DFT results

- methylated amorphous SiO2 (a model of SiOCH), with 2.8 Si-CH3 and 1.4 OH per nm², reaction C4H12NSi* + NH3 → C4H14N2Si + H* at a full inhibitor layer of bis(dimethylamino)dimethylsilane (bound by SiMe2(NMe2)2 + H* → SiC4H12N* + C2H7N; 0.7 per nm²), 1.45 nm² cell, gas at 10 Pa: transition-state theory on ωB97M-V//r²SCAN+rVV10 (remark: r2SCAN+rVV10 missed its lab check on layers' densities and losses; one patch of a glass that a learned potential made; the slab may have a lower form) log10 of the site-normalized net reaction rate in s⁻¹ at 150 °C, with competing channels neglected -14.9, log10 of the site-normalized net reaction rate in s⁻¹ at 250 °C, with competing channels neglected -12.1, log10 of the site-normalized net reaction rate in s⁻¹ at 350 °C, with competing channels neglected -10.1, log10 of the site-normalized net reaction rate in s⁻¹ at 450 °C, with competing channels neglected -8.7
- pristine Mo(110), reaction MoOF4 → MoF4* + O* at a full inhibitor layer of butanethiol (bound by BuSH → C4H9S* + ½ H2; 5.9 per nm²), less one molecule per cell,, 1.54 nm² surface unit cell, gas-phase pressure of 10 Pa: transition-state theory on optB88-vdW//r²SCAN+rVV10 (remark: not checked against measurements; from a constrained structure, not a true saddle; the adsorbed precursor is ionized, so this holds only at about one per cell; the inhibitors move aside, over an unknown barrier; the rate leaves out the wait in a deeper state, so may be far too fast; the top may be a constrained point on the way into the layer; with estimated vibrations) log10 of the site-normalized net reaction rate in s⁻¹ at 250 °C, with competing channels neglected 4.2, log10 of the site-normalized net reaction rate in s⁻¹ at 400 °C, with competing channels neglected 4.2, log10 of the site-normalized net reaction rate in s⁻¹ at 550 °C, with competing channels neglected 4.1
- amorphous Ta2O5 film surface with an areal OH density of 4.7/nm², reaction O-H* + Ru(EtCp)2 → O-Ru(EtCp)* + EtCpH (Ru(EtCp)2 = bis(ethylcyclopentadienyl)ruthenium) at a full inhibitor layer of trimethoxy(propyl)silane (bound by Si(nPr)(OMe)3 + H* → SiC5H13O2* + CH4O; 1.6 per nm²), 1.27 nm² surface unit cell, gas-phase pressure of 10 Pa: transition-state theory on HSE06-D3(BJ)//r²SCAN+rVV10 (remark: not checked against measurements; an unconfirmed saddle; one patch of a glass that a learned potential made; the separated products may be too high; the slab has a lower form; with estimated vibrations) log10 of the site-normalized net reaction rate in s⁻¹ at 150 °C, with competing channels neglected -15.1, log10 of the site-normalized net reaction rate in s⁻¹ at 250 °C, with competing channels neglected -12.0, log10 of the site-normalized net reaction rate in s⁻¹ at 350 °C, with competing channels neglected -10.3
- bare Ru(0001), reaction HfCp(NMe2)3 → Hf(C5H5)(NMe2)2* + NMe2* (HfCp(NMe2)3 = (cyclopentadienyl)tris(dimethylamido)hafnium) at a full inhibitor layer of diethyl sulfide (bound by Et2S → C2H5S* + C2H5*; 2.5 per nm²), 1.57 nm² cell, gas at 10 Pa: transition-state theory on optB88-vdW//r²SCAN+rVV10 (remark: not checked against measurements; from a constrained structure, not a true saddle; the inhibitors move aside, over an unknown barrier; the product can fall back, so it assumes a further step that takes 1 s; with estimated vibrations) log10 of the site-normalized net reaction rate in s⁻¹ at 150 °C, with competing channels neglected -32.8, log10 of the site-normalized net reaction rate in s⁻¹ at 250 °C, with competing channels neglected -30.5, log10 of the site-normalized net reaction rate in s⁻¹ at 350 °C, with competing channels neglected -28.8
- NH2/NH-terminated amorphous Si3N4 (4.3 NH2/nm², 4.3 NH/nm²), reaction [C2H2N3]* + Hf(NMe2)4 → NMe2* + [C2H2N3]Hf(NMe2)3 (Hf(NMe2)4 = tetrakis(dimethylamido)hafnium) at a full inhibitor layer of 1,2,4-triazole (bound by triazole + NH2* → C2H2N3* + NH3; 3.4 per nm²), 1.16 nm² surface unit cell, gas-phase pressure of 10 Pa: transition-state theory on rev-vdW-DF2//r²SCAN+rVV10 (remark: not checked against measurements; its edge-sharing tetrahedra may be unusually reactive; one patch of a glass that a learned potential made; the slab has a lower form; with estimated vibrations) log10 of the site-normalized net reaction rate in s⁻¹ at 150 °C, with competing channels neglected -17.2, log10 of the site-normalized net reaction rate in s⁻¹ at 250 °C, with competing channels neglected -15.2, log10 of the site-normalized net reaction rate in s⁻¹ at 350 °C, with competing channels neglected -13.8
- bare Cu(111), reaction [C5H9O2]* + HfCl4 → Cl* + [C5H9O2]HfCl3* at a full inhibitor layer of pivalic acid (bound by tBuCOOH → C5H9O2* + ½ H2; 3.4 per nm²), 1.48 nm² cell, gas at 10 Pa: transition-state theory on r²SCAN+rVV10 (remark: not checked against measurements; a chelated product may be lower; a product has no bond to the surface, and might desorb; from a constrained structure, not a true saddle; the product can fall back, so it assumes a further step that takes 1 s; the top may be a constrained point on the way into the layer; with estimated vibrations) log10 of the site-normalized net reaction rate in s⁻¹ at 150 °C, with competing channels neglected -3.4, log10 of the site-normalized net reaction rate in s⁻¹ at 250 °C, with competing channels neglected -5.1, log10 of the site-normalized net reaction rate in s⁻¹ at 350 °C, with competing channels neglected -6.2
- amorphous Al2O3 film surface with an areal OH density of 7.2/nm², reaction [C5H7O2]* + Mo(NtBu)2(NMe2)2 → NMe2* + [C5H7O2]Mo(NtBu)2(NMe2)* (Mo(NtBu)2(NMe2)2 = bis(tert-butylimido)bis(dimethylamido)molybdenum) at a full inhibitor layer of acetylacetone (enol) (bound by Hacac + OH* → C5H7O2* + H2O; 3.6 per nm²), less one molecule per cell,, 1.11 nm² surface unit cell, gas-phase pressure of 10 Pa: transition-state theory on rev-vdW-DF2//r²SCAN+rVV10 (remark: not checked against measurements; a lower path may exist; crowded by its periodic images; one patch of a glass that a learned potential made; the product can fall back, so it assumes a further step that takes 1 s; the slab has a lower form; with estimated vibrations) log10 of the site-normalized net reaction rate in s⁻¹ at 150 °C, with competing channels neglected -30.8, log10 of the site-normalized net reaction rate in s⁻¹ at 250 °C, with competing channels neglected -28.5, log10 of the site-normalized net reaction rate in s⁻¹ at 350 °C, with competing channels neglected -27.2
- clean TiN(100) surface, reaction butanal → C4H7O* + H* (by C-H scission, on the surface's metal atoms), 1.16 nm² surface unit cell, gas-phase pressure of 10 Pa: transition-state theory on r²SCAN+rVV10 (remark: this method missed its lab check on sticking probabilities; assumes that the H is carried off) log10 of the site-normalized net reaction rate in s⁻¹ at 150 °C, with competing channels neglected 1.4, log10 of the site-normalized net reaction rate in s⁻¹ at 250 °C, with competing channels neglected 3.6, log10 of the site-normalized net reaction rate in s⁻¹ at 350 °C, with competing channels neglected 3.4, log10 of the site-normalized net reaction rate in s⁻¹ at 450 °C, with competing channels neglected 2.9
- Cu2O(100) with 5.6 bridging OH/nm² (model of native copper oxide), reaction Ru(EtCp)2 → C14H17Ru* + H* (by C-H scission, and then H2O leaves to the gas; Ru(EtCp)2 = bis(ethylcyclopentadienyl)ruthenium) at a full inhibitor layer of acetylacetone (enol) (bound by Hacac + OH* → C5H7O2* + H2O; 2.8 per nm²), 1.43 nm² surface unit cell, gas-phase pressure of 10 Pa: transition-state theory on HSE06-D3(BJ)//r²SCAN+rVV10 (remark: not checked against measurements; the product can fall back, so it assumes a further step that takes 1 s; with estimated vibrations) log10 of the site-normalized net reaction rate in s⁻¹ at 150 °C, with competing channels neglected -34.9, log10 of the site-normalized net reaction rate in s⁻¹ at 250 °C, with competing channels neglected -29.3, log10 of the site-normalized net reaction rate in s⁻¹ at 350 °C, with competing channels neglected -24.2
- H-terminated Si(100)-(2×1), one H per surface dimer atom, reaction [C4H9O3P]H* + Hf(NMe2)4 → [C4H9O3P]Hf(NMe2)3* + HNMe2 (Hf(NMe2)4 = tetrakis(dimethylamido)hafnium) at a full inhibitor layer of butylphosphonic acid (bound by BuPO3H2 + H* → PC4H10O3* + H2; 5.1 per nm²), less one molecule per cell,, 1.18 nm² surface unit cell, gas-phase pressure of 10 Pa: transition-state theory on optB88-vdW//r²SCAN+rVV10 (remark: not checked against measurements; with estimated vibrations) log10 of the site-normalized net reaction rate in s⁻¹ at 150 °C, with competing channels neglected -11.4, log10 of the site-normalized net reaction rate in s⁻¹ at 250 °C, with competing channels neglected -10.4, log10 of the site-normalized net reaction rate in s⁻¹ at 350 °C, with competing channels neglected -9.7
- pristine Co(0001), reaction CoCp2 → C10H9Co* + H* (by C-H scission; CoCp2 = bis(cyclopentadienyl)cobalt), 0.84 nm² surface unit cell, gas-phase pressure of 10 Pa: transition-state theory on r²SCAN+rVV10 (remark: this method missed its lab check on sticking probabilities; assumes that the H is carried off; crowded by its periodic images; the adsorbed molecule has a nearly broken bond; with estimated vibrations) log10 of the site-normalized net reaction rate in s⁻¹ at 150 °C, with competing channels neglected 2.2, log10 of the site-normalized net reaction rate in s⁻¹ at 250 °C, with competing channels neglected 3.9, log10 of the site-normalized net reaction rate in s⁻¹ at 350 °C, with competing channels neglected 4.2, log10 of the site-normalized net reaction rate in s⁻¹ at 450 °C, with competing channels neglected 4.1
- bare W(110), reaction BuCCH → C6H9* + H* (by C-H scission; BuCCH = 1-hexyne), 1.13 nm² cell, gas at 10 Pa: transition-state theory on optB88-vdW//r²SCAN+rVV10 (remark: r2SCAN+rVV10 missed its lab check on sticking probabilities; assumes that the H is carried off) log10 of the site-normalized net reaction rate in s⁻¹ at 150 °C, with competing channels neglected 1.3, log10 of the site-normalized net reaction rate in s⁻¹ at 250 °C, with competing channels neglected 3.6, log10 of the site-normalized net reaction rate in s⁻¹ at 350 °C, with competing channels neglected 4.3, log10 of the site-normalized net reaction rate in s⁻¹ at 450 °C, with competing channels neglected 4.3
- amorphous HfO2 film surface with an areal OH density of 6.7/nm², reaction O-H* + GaMe3 → O-GaMe2* + CH4 (GaMe3 = trimethylgallium), 1.19 nm² surface unit cell, gas-phase pressure of 10 Pa: transition-state theory on optB88-vdW//r²SCAN+rVV10 (remark: r2SCAN+rVV10 missed its lab check on sticking probabilities; one patch of a glass that a learned potential made) log10 of the site-normalized net reaction rate in s⁻¹ at 150 °C, with competing channels neglected 4.2, log10 of the site-normalized net reaction rate in s⁻¹ at 250 °C, with competing channels neglected 3.3, log10 of the site-normalized net reaction rate in s⁻¹ at 350 °C, with competing channels neglected 2.5, log10 of the site-normalized net reaction rate in s⁻¹ at 450 °C, with competing channels neglected 1.9
- hydroxylated monoclinic ZrO2(-111), with 4.5 bridging OH per nm², reaction [C6H6N]* + MoCl5 → Cl* + [C6H6N]MoCl4 at a full inhibitor layer of aniline (bound by aniline + OH* → C6H6N* + H2O; 2.3 per nm²), less one molecule per cell,, 1.33 nm² cell, gas at 10 Pa: transition-state theory on r²SCAN+rVV10 (remark: not checked against measurements; in the adsorbed product the ligand only bridges to the surface; no saddle was found; other bonds change too; the products lie above the transition state; with estimated vibrations) log10 of the site-normalized net reaction rate in s⁻¹ at 250 °C, with competing channels neglected -1.3, log10 of the site-normalized net reaction rate in s⁻¹ at 400 °C, with competing channels neglected 3.2, log10 of the site-normalized net reaction rate in s⁻¹ at 550 °C, with competing channels neglected 4.0